Computed values

DFT-r2SCAN run on indium titanium tantalum oxide (InTiTaO6) (P312), (10-12)-oriented surface finished: specific surface energy = 1.0 J/m^2
r²SCAN+rVV10 run on magnesium beryllium fluoride (MgBeF4) (P3_121), (10-14)-oriented surface finished: specific surface energy = 0.5 J/m^2